Calculated properties

Formula & Space group & Case & Method & Remark & Result \\
\hline
amorphous SiO$_{2}$ containing one OH for every six silicon atoms (simulated as Si$_{36}$O$_{75}$H$_{6}$) & - & one HF molecule, at one cell's lowest site, centred 2.38 Å from the nearest atom of the undisturbed glass, closest contact H to O 1.56 Å & r2SCAN+rVV10 & not checked against measurements; the glass is a bond-switching model & solution energy (from the free gas, negative if bound) -0.77 eV; zero-point correction to the solution energy 0.08 eV \\
bare (0001) face of ruthenium & - & reaction BuCN → C5H8N* + H* (by C-H scission; BuCN = pentanenitrile), 1.01 nm² cell, gas at 10 Pa & transition-state theory on rev-vdW-DF2//r2SCAN+rVV10 & this method missed its lab check on sticking probabilities; assumes that the H is carried off & log10 of the net rate per site in s⁻¹, ignoring competing reactions (150 °C) 4.4; log10 of the net rate per site in s⁻¹, ignoring competing reactions (250 °C) 4.4; log10 of the net rate per site in s⁻¹, ignoring competing reactions (350 °C) 4.4; log10 of the net rate per site in s⁻¹, ignoring competing reactions (450 °C) 4.3 \\
diamond-cubic Ge & Fd-3m & Ag on Ge's site, net spin 0 μB at charge +1 and 1 μB at charge 0 & HISS & the spin is unsure; a lower electronic state was found; such values missed their lab check & relaxation energy (charge +1, from the geometry of charge 0) 0.07 eV; Huang Rhys factor (charge +1, from the geometry of charge 0) 7.5; effective phonon energy (charge +1, along the +1/0 configuration coordinate) 9 meV; relaxation energy (charge 0, from the geometry of charge +1) 0.09 eV; Huang Rhys factor (charge 0, from the geometry of charge +1) 12; effective phonon energy (charge 0, along the +1/0 configuration coordinate) 8 meV \\
alpha-alumina & R-3c, no. 167 & Al-site As, charge -1, spin 1/2, about C3 symmetry, nucleus: Al with 6 O at 1.87 to 1.98 Å, 3.19 Å from the atom with the most spin & PBEsol on HSE06 geometries & the isotropic part lacks core polarization & isotropic ²⁷Al hyperfine coupling a -3.82 MHz; axial ²⁷Al hyperfine coupling b (A∥ = a + 2b) 1.12 MHz \\
TiSi2 & Cmcm & free-standing 0.53 nm thick (001) film, 3 atomic layers & r2SCAN & - & relaxed interlayer spacing (layers 1 and 2 from the top) 1.789 Å; relaxed interlayer spacing (layers 2 and 3 from the top) 1.789 Å \\
hydroxylated monoclinic ZrO$_{2}$(-111) surface (4.5 bridging OH/nm²) & - & surface Zr atom (bonded to 6 O, and to O of the adsorbate; 1.5 Å below the adsorbate-free surface's top heavy atom; one of 2 alike) beside intact adsorbed RuO4, coverage 0.75 per nm² & HSE06 ΔSCF on r2SCAN+rVV10 geometries & its lab check passed, but had no case like this; a bond of the surface opens; less sure for a transition metal in a compound & core-level Zr 3d5/2 binding-energy shift (relative to the substrate's own line) -0.02 eV \\
wurtzite ZnO (10-10) slab model (space group P63mc, 6 cation layers, no substrate) & - & in-plane lattice relaxed, with areas as cut, bare & one-shot HSE06 on r2SCAN+rVV10 orbitals and geometries & not checked against measurements & surface energy (mean of both faces) 1.0 J/m2; energy relative to the bulk wurtzite (P63mc) phase 172.3 meV per cation \\
wurtzite GaN & P63mc & Ge migration by the vacancy mechanism, path: the lowest for long-range travel within one plane, on Ga's site, paired with a vacancy of Ga, charge -2 & HSE06 & not checked against measurements & migration barrier 2.77 eV \\
gas-phase EI fragmentation pathway SnOI + e⁻ → SnI + O⁺ + 2e⁻ & - & - & CCSD(T)//ωB97X-D3(BJ) & not checked against measurements & thermochemical threshold energy at 0 K 16.82 eV \\
Mo(110) surface with a 1/2 ML (2×1) oxygen overlayer in threefold sites & - & S atom (bonded to 2 C, and to Mo of the surface) of intact adsorbed thiophene, coverage 0.89 per nm² & RPBE ΔSCF on r2SCAN+rVV10 geometries & not checked against measurements & core-level S 2p3/2 binding-energy shift (relative to S bonded to 2 C in gaseous thiophene, after adding the adsorbate-free surface's work function) -0.89 eV \\
gas-phase dissociative electron attachment e⁻ + SnMe3(CH2Ph) → SnMe2(CH2Ph) + CH3⁻ & - & - & PBE0-D3(BJ)//ωB97X-D3(BJ) & not checked against measurements & thermochemical threshold energy at 0 K 2.91 eV \\
amorphous SiO2 with 4.1 OH per nm² & - & reaction O-H* + MoO2Cl2 → O-MoO2Cl* + HCl at a full inhibitor layer of butylphosphonic acid (bound by BuPO3H2 + OH* → PC4H10O3* + H2O; 3.4 per nm²), 1.45 nm² cell & optB88-vdW//r2SCAN+rVV10 & not checked against measurements; an unconfirmed saddle; one patch of a glass that a learned potential made; the slab has a lower form & transition-state energy (relative to the separated reactants) 1.17 eV; activation barrier (from the adsorbed state) 2.06 eV \\
rhodium & Fm-3m, no. 225 & exchange of a solute Cu atom with a neighboring Rh vacancy, 2.69 Å jump with fractional vector 0, 0.5, 0.5 & PBEsol & not checked against measurements & energy barrier 0.94 eV \\
bare W(110) & - & reaction AlMe2(OiPr) → AlC4H10O* + CH3* (AlMe2(OiPr) = isopropoxodimethylaluminium) at a full inhibitor layer of bis(dimethylamino)dimethylsilane (bound by SiMe2(NMe2)2 → SiC4H12N* + C2H6N*; 1.3 per nm²), 1.48 nm² cell & optB88-vdW//r2SCAN+rVV10 & not checked against measurements & reaction energy (from the separated reactants to the adsorbed products) -0.78 eV \\
bare Al(111) & - & etch step Cl2(g) → 2 Cl (each on 1 Al) (Cl2 breaking its Cl-Cl bond), 1.10 nm² cell & r2SCAN+rVV10 & not checked against measurements & reaction energy (from the separated reactants to the product) -4.59 eV \\
conversion of [VOF$_{3}$(HF)(H$_{2}$O)] to [VF$_{5}$(H$_{2}$O)] in water with uptake of HF and release of H$_{2}$O & - & - & PBE0-D3(BJ)/SMD//B3LYP-D4 with no outer waters & not checked against measurements, and ωB97M-V/SMD's mean absolute error on binding constants is 8.1 log units & log10 of the equilibrium constant at 25 °C -12.4 \\